We ran HSE on Ca2AuBi in #225 and found that its calculated energy band gap is 0.00 eV.